{"formula": "Sb₂Te₃", "case": "tellurium recoil atom, tetradymite-type (R-3m), 3-fold Sb coordination of the PKA, 140 atoms, 0 K, r2SCAN+rVV10 lattice constants, PKA launched ~3° from the reversed direction of one bond, 86° from the nearest PKA→neighbour bond vector, polar angle 122° from c, passing 1.2 Å from the Te atom 3.7 Å along its path, one run with E_PKA = 11.9 eV", "xc": "r2SCAN molecular dynamics", "ΔE_pot at 885.47 fs (relative to the pristine crystal) [eV]": 5.50}
{"formula": "AlF₃", "case": "aluminum recoil atom, α-AlF₃, 6-fold F-coordinated knock-on atom, 176-atom supercell, 0 K, kick direction about 3° from [0001], 52° from the nearest bond, impact parameter 1.4 Å to the F atom 1.1 Å ahead, a single 9.09 eV recoil event", "xc": "r2SCAN molecular dynamics", "ΔE_pot at 4.09 fs (relative to the pristine crystal) [eV]": 1.24, "ΔE_pot at 5.49 fs (relative to the pristine crystal) [eV]": 2.04, "ΔE_pot at 8.33 fs (relative to the pristine crystal) [eV]": 3.60, "ΔE_pot at 11.43 fs (relative to the pristine crystal) [eV]": 4.55, "ΔE_pot at 17.04 fs (relative to the pristine crystal) [eV]": 5.22, "ΔE_pot at 24.65 fs (relative to the pristine crystal) [eV]": 6.42}
{"formula": "InGaAs₂", "case": "indium recoil atom, CuAu-type ordered zincblende, As_4 first-neighbour shell, 144 atoms, T = 0 K, direction [-0.48 -0.73 1] at 14° to the closest bond, passing 0.6 Å from the As atom 2.5 Å ahead, one MD run with a 10.9 eV recoil", "xc": "r2SCAN molecular dynamics", "ΔE_pot at 841.11 fs (relative to the pristine crystal) [eV]": 7.02}
{"formula": "GaSb", "sg": "F-43m", "case": "antimony recoil atom, PKA coordinated by 4 Ga, 144-atom supercell, 0 K, recoil about 3° off [110] and 33° from the direction to a bonded neighbor, impact parameter 0.2 Å with the Sb atom 4.3 Å ahead, single trajectory, PKA energy 15.7 eV", "xc": "PBEsol on r2SCAN geometries", "remark": "not checked against measurements", "trajectory maximum of E_pot − E_pot(perfect crystal) [eV]": 10.68}
{"formula": "HfO₂", "case": "oxygen recoil atom, baddeleyite, monoclinic, a < b < c, β = 99°, PKA with 4 Hf nearest bonded neighbours, 192 atoms, 0 K, PKA [1 0.58 -0.25], angle to a bonded-neighbour direction 31°, impact parameter 1.0 Å relative to the O atom 2.8 Å ahead, E_R = 35.7 eV, single trajectory", "xc": "PBEsol on r2SCAN geometries", "remark": "not checked against measurements", "trajectory maximum of E_pot − E_pot(perfect crystal) [eV]": 24.57}
{"formula": "MoS₂", "case": "molybdenum recoil atom, 2H polytype, bonded to 6 S, 150-atom supercell at 0 K, r2SCAN+rVV10 lattice, recoil along [-1 0.73 0.27 -0.02], 55° off a bond direction, passing 0.8 Å from the Mo atom 3.1 Å ahead, single trajectory at 42.8 eV recoil", "xc": "RPBE on r2SCAN geometries", "remark": "not checked against measurements", "trajectory maximum of E_pot − E_pot(perfect crystal) [eV]": 31.20}
{"formula": "MgO", "sg": "Fm-3m", "case": "recoiling O atom, bonded to 6 Mg, 184-atom cell at 0 K, kicked about 3° off [211], 33° from pointing at a bonded neighbour, on a line that passes 1.1 Å from the Mg atom 1.8 Å ahead, one trajectory after a recoil of 42.8 eV", "xc": "r²SCAN", "remark": "not checked against measurements", "trajectory maximum of E_pot − E_pot(perfect crystal) [eV]": 33.30}
{"formula": "BN", "case": "boron recoil atom, hexagonal BN structure, bonded to 3 N, 192-atom cell at 0 K, at r2SCAN+rVV10's lattice, kicked about 3° off [10-10], 59° from pointing at a bonded neighbour, on a line that passes 0.1 Å from the N atom 2.9 Å ahead, one trajectory after a recoil of 67.5 eV", "xc": "RPBE on r2SCAN geometries", "remark": "not checked against measurements", "trajectory maximum of E_pot − E_pot(perfect crystal) [eV]": 45.96}
{"formula": "WSe2", "case": "recoiling Se atom, 2H polytype, bonded to 3 W, 150-atom cell at 0 K, at r2SCAN+rVV10's lattice, kicked along [-1 0.24 0.76 0.03], 38° from pointing at a bonded neighbour, on a line that passes 1.0 Å from the Se atom 3.1 Å ahead, one trajectory after a recoil of 27.1 eV", "xc": "PBEsol on r2SCAN geometries", "remark": "not checked against measurements", "trajectory maximum of E_pot − E_pot(perfect crystal) [eV]": 18.85}
{"formula": "SiC", "sg": "P6₃mc", "case": "silicon recoil atom, 4H polytype, single trajectory of a 42.8 eV PKA on one of the inequivalent sites, coordinated by 4 C, 192-atom supercell at 0 K, recoil direction about 3° from [000-1] and 68° from the direction to a bonded neighbor, impact parameter 0.2 Å with the C atom 3.1 Å ahead", "xc": "r²SCAN", "remark": "not checked against measurements", "trajectory maximum of E_pot − E_pot(perfect crystal) [eV]": 30.74}
{"formula": "WS₂", "case": "sulfur recoil atom, 2H polytype, bonded to 3 W, 150-atom supercell at 0 K, r2SCAN+rVV10 lattice, recoil along [0.7 0.3 -1 0.48], 31° off a bond direction, passing 0.8 Å from the S atom 4.4 Å ahead, single trajectory at 56.3 eV recoil", "xc": "RPBE on r2SCAN geometries", "remark": "not checked against measurements", "trajectory maximum of E_pot − E_pot(perfect crystal) [eV]": 39.67}
{"formula": "AlAs", "sg": "F-43m", "case": "aluminum recoil atom, E_PKA = 22.6 eV, one run, T = 0 K, 144 atoms, CN = 4 (As), initial velocity along [-1 -0.72 0.65], 11° off the PKA→bonded neighbor vector, impact parameter b = 0.5 Å to As 2.4 Å ahead", "xc": "r2SCAN molecular dynamics", "ΔE_pot at 405.6 fs (relative to the pristine crystal) [eV]": 14.12, "ΔE_pot at 611.2 fs (relative to the pristine crystal) [eV]": 13.10, "ΔE_pot at 913.08 fs (relative to the pristine crystal) [eV]": 11.70}
{"formula": "AlSb", "sg": "F-43m", "case": "aluminum recoil atom, 144-atom simulation box at 0 K, individual trajectory at recoil energy 7.57 eV, 4 bonded Sb neighbours, impulse along [0.34 0.92 -1] at 49° to the direction towards one of them, Al atom 4.2 Å forward along the recoil axis and 1.1 Å off it", "xc": "RPBE on r2SCAN geometries", "remark": "not checked against measurements", "trajectory maximum of E_pot − E_pot(perfect crystal) [eV]": 5.68}
{"formula": "Si2N2O", "case": "recoiling Si atom, sinoite structure, axes c < b < a, bonded to 3 N and 1 O, 200-atom cell at 0 K, kicked along [-1 -0.34 0.94], 36° from pointing at a bonded neighbour, on a line that passes 0.9 Å from the N atom 3.8 Å ahead, one trajectory after a recoil of 32.6 eV", "xc": "r2SCAN molecular dynamics", "ΔE_pot at 3.76 fs (relative to the pristine crystal) [eV]": 6.77, "ΔE_pot at 5.31 fs (relative to the pristine crystal) [eV]": 9.50, "ΔE_pot at 7.89 fs (relative to the pristine crystal) [eV]": 9.47, "ΔE_pot at 10.9 fs (relative to the pristine crystal) [eV]": 11.87, "ΔE_pot at 16.58 fs (relative to the pristine crystal) [eV]": 14.68, "ΔE_pot at 24.26 fs (relative to the pristine crystal) [eV]": 18.36}
{"formula": "GaP", "sg": "F-43m", "case": "gallium recoil atom, 144-atom simulation box at 0 K, individual trajectory at recoil energy 13.1 eV, 4 bonded P neighbours, impulse along [0.27 -0.77 1] at 48° to the direction towards one of them, Ga atom 3.8 Å forward along the recoil axis and 0.9 Å off it", "xc": "r²SCAN", "remark": "not checked against measurements", "trajectory maximum of E_pot − E_pot(perfect crystal) [eV]": 10.13}
{"formula": "InGaZnO₄", "case": "oxygen recoil atom, layered, Ga/Zn ordering, b < a < c, PKA with 2 Ga and 2 Zn nearest neighbours, 182 atoms at 0 K, fired in the [0.39 -1 -0.17] direction, 62° from the closest bond, track passing 0.5 Å from the O atom 4.2 Å ahead, one simulation of a 14.3 eV kick", "xc": "HSE06 on r2SCAN geometries", "remark": "not checked against measurements; may be off, as a trajectory didn't conserve energy well; may depend on the k-points and the cell's size", "trajectory maximum of E_pot − E_pot(perfect crystal) [eV]": 11.82}
{"formula": "GaN", "sg": "P6₃mc", "case": "nitrogen recoil atom, WZ, PKA coordinated by 4 Ga, 192 atoms, 0 K, [0.45 -1 0.55 0.56] recoil, 32° to a PKA→bonded neighbor vector, impact parameter b = 1.0 Å for Ga 1.6 Å downrange, single run, E_PKA = 15.7 eV", "xc": "r²SCAN", "remark": "not checked against measurements", "trajectory maximum of E_pot − E_pot(perfect crystal) [eV]": 13.72}